Computed values

Task: estimate the harmonic transition-state theory on r2SCAN+rVV10//rev-vdW-DF2 result for the reaction Ru(dmbd)(CO)3* + O* → Ru(CH3C(CH)C(CH2)CH3)(CO)3* + OH* on Ru(10-15) precovered with 5.9 O per nm² (1.69 nm² cell, dmbd: 2,3-dimethylbutadiene) (remark: the same calculation in rev-vdW-DF2 missed its lab check on clean surfaces' barriers; the layer rearranges into a higher form than its reference, and a lower one may exist; the search may have missed a lower arrangement of the layer; only an estimate, as no saddle converged; may be too fast, as any rise to the separated fragments isn't counted).
Answer: log10 of the site-normalized forward rate constant in s⁻¹ at unit coverages, 200 °C -4.5, log10 of the site-normalized forward rate constant in s⁻¹ at unit coverages, 300 °C -1.4 and log10 of the site-normalized forward rate constant in s⁻¹ at unit coverages, 400 °C 0.9

Q: What does harmonic transition-state theory on RPBE//rev-vdW-DF2 give for the reaction cyclo[C(CF3)CHC(CF3)OSiHO]* → cyclo[C(CF3)CHC(CF3)OSiO]* + H* on Ir(111) (remark: the saddle is mainly another motion than the bond's breaking)?
A: The log10 of the forward rate constant in s⁻¹ at 200 °C is 8.2, the log10 of the forward rate constant in s⁻¹ at 300 °C is 9.1, the log10 of the forward rate constant in s⁻¹ at 400 °C is 9.7 and the log10 of the reverse rate constant in s⁻¹ at 300 °C, per site at unit coverages is 7.5.

Task: estimate the harmonic transition-state theory on optB88-vdW//rev-vdW-DF2 result for the reaction NH3* → NH2* + H* on Mo(110) precovered with 1.7 acac per nm² (1.75 nm² cell, acac: acetylacetonate) (remark: the same calculation in rev-vdW-DF2 missed its lab check on clean surfaces' barriers; the search may have missed a lower arrangement of the layer).
Answer: log10 of the forward rate constant in s⁻¹ at 200 °C 5.5, log10 of the forward rate constant in s⁻¹ at 300 °C 6.7, log10 of the forward rate constant in s⁻¹ at 400 °C 7.6 and log10 of the reverse rate constant in s⁻¹ at 300 °C, per site at unit coverages -3.1

Task: estimate the harmonic transition-state theory on r2SCAN+rVV10//rev-vdW-DF2 result for the reaction HCOOH* → HCO* + OH* on Rh(211) precovered with 5.6 Cl per nm² (1.07 nm² cell) (remark: the same calculation in rev-vdW-DF2 missed its lab check on clean surfaces' barriers; the barrier may be too high, as the path starts above the reactants' lowest state; the layer rearranges into a higher form than its reference, and a lower one may exist; the slab's lower magnetic state isn't used).
Answer: log10 of the forward rate constant in s⁻¹ at 200 °C 3.0, log10 of the forward rate constant in s⁻¹ at 300 °C 4.6, log10 of the forward rate constant in s⁻¹ at 400 °C 5.7, log10 of the reverse rate constant in s⁻¹ at 300 °C, per site at unit coverages 7.2 and base-10 logarithm of the reaction probability per incident gas molecule at 300 °C, if not blocked by the layer -5.7